DFT results

Task: estimate the PBEsol+D3(BJ) result for the Hg_Ga defect (site 1 of 3) in monoclinic gallium telluride (1 out of 18) (remark: doubtful).
Answer: net magnetic moment of the simulation cell (spin only) 0.191 μB and maximum local spin moment 0.017 μB

Q: What does HSE06 give for a film, in (110) orientation, of Cd2ZnSe3 (~8 Å slab cut parallel to {21-30} of the hexagonal parent structure, with Te occupying the outermost Se sites)?
A: The calculated bandgap energy is 2.6 eV.

Task: estimate the SevenNet-0 (machine-learned potential) result for Ta3WMo2 [No. 123].
Answer: bulk modulus B0 239 GPa

Q: What does MS-B86bl give for the V_Hf⁰ defect (next to 6 S) in a sheet of Hf2SnS5Se (27-site supercell)?
A: The calculated max. energy gap near EF is 1.256 eV and the calculated energy gap between occupied and unoccupied states is 1.256 eV.

Task: estimate the PBEsol result for the B_i⁰ defect in Sc2NO [No. 166] (28-site supercell).
Answer: density of states within about 0.4 eV of the Fermi energy 0.210 states/eV per atom

Q: What does rMS-RPBEl give for a neutral N vacancy (site 3 of 4) in Zr8CN7 [P4/mmm] (32-atom cell, from the pure elements) (remark: doubtful: it includes the strain energy of another functional's geometry)?
A: The E_form is 3.0 eV.

Q: What does r2SCAN give for ZrCuSn [No. 187]?
A: The formation energy is -0.4 eV/atom.

Q: What does MACE-MPA-0 (machine-learned potential) give for Be4Zn3CdS2Te6 [No. 42]?
A: The formation energy is -0.5 eV/atom.

Task: estimate the HSE06 result for a film, in (100) orientation, of YbRu2Si2 (around 8 Å in thickness).
Answer: density of states within about 0.2 eV of the Fermi energy 0.338 states/eV per atom

Task: estimate the SG4 result for the V_Hf⁰ defect (site 1 of 4) in Hf4Nb2TiC7 [No. 44] (28-site supercell).
Answer: density of states within about 0.4 eV of the Fermi energy 0.257 states/eV per atom

Task: estimate the SevenNet-0+D3(BJ) (machine-learned potential) result for ZnIn2SiN4 [I-42m].
Answer: cell volume per atom 13 Å³ per atom

Q: What does BEEF-vdW give for the Ta_Nb⁰ defect (site 2 of 2) in VTaNbC3 [No. 156] (48-site supercell) (remark: doubtful: the cell may not be fully relaxed)?
A: The density of states within about 0.4 eV of the Fermi energy is 0.433 states/eV per atom.

Task: estimate the r2SCAN result for the V_C⁰ defect (next to 6 Nb) in TaNbC2 [No. 166] (32-atom cell, chemical potentials of the pure elements).
Answer: E_form 0.5 eV

Task: estimate the LDA result for the Pb_Sn defect (site 1 of 3) in Sn3Ge6Si [No. 8] (1 out of 9).
Answer: density of states within about 0.4 eV of the Fermi energy 0.061 states/eV per atom

Task: estimate the PBEsol result for Ca2MgSbBi [No. 36].
Answer: G_VRH 23.23 GPa, Young's modulus E in the Hill approximation 57.24 GPa, Poisson's ratio (Hill) 0.232, polycrystalline longitudinal sound velocity 3.680 km/s, S-wave velocity of the polycrystalline material 2.174 km/s and ΘD (elastic) 232.3 K

Q: What does r2SCAN give for the (111) surface of Sc3Ga [Pm-3m] (10.0 Å film)?
A: The vacuum work function is 3.7 eV.